Simulation summary

We ran rSCAN on Zr2N in Pnnm (remark: doubtful: it includes the strain energy of another functional's geometry) and found that its formation energy per atom is -1.43 eV/atom.
When IrSiSe in P21/c is calculated with DFT (PBEsol), the effective mass of electrons is 0.39 m0.
We ran rev-vdW-DF2 on Cu2ZnSnS2TeSe in Cm (remark: doubtful: it includes the strain energy of another functional's geometry) and found that its E_mix (ref. Cu2ZnSnS2Se2 and Cu2ZnSnS2Te2, both Fmm2) is 1.525 meV per atom.
We ran DFT (r2SCAN) on LaRuP in P4/nmm and found that its ρ_calc is 6.685 g/cm3, its avg. NN distance rNN is 2.601 Å, its a-axis length is 4.015 Å, its c is 8.349 Å and its average distance from the La site to its 8 nearest neighbors is 3.137 Å.
We ran hybrid DFT (HSE06) on La2YGe in P4/mmm and found that its Debye temperature derived from elastic moduli is 233.0 K.
When β1-Cu3Al in Fm-3m is calculated with PBEsol+D3(BJ) (remark: without LO-TO splitting), the highest phonon wavenumber at q = 0 (without LO–TO splitting) is 321 cm⁻¹.
When RbK2Cu3P2 in R-3m is calculated with MACE-MPA-0 (machine-learned potential), the C44 is 14.59 GPa, the maximum phonon frequency at Γ (simulation cell) is 352.9 cm⁻¹, the Poisson's ratio νH in the Hill approximation is 0.289, the longitudinal sound speed in the polycrystalline material is 3.165 km s⁻¹, the aggregate shear-wave velocity VS is 1.724 km s⁻¹ and the Debye temperature derived from elastic moduli is 196.6 K.
We ran r2SCAN+rVV10 on Sn2Se in Cmcm (2 GPa) and found that its a-axis length is 4.660 Å, its b lattice parameter is 18.51 Å, its c is 4.228 Å, its ρ_calc is 5.763 g/cm3, its avg. NN distance rNN is 2.641 Å and its average distance from the Sn site to its 4 nearest neighbors is 2.732 Å.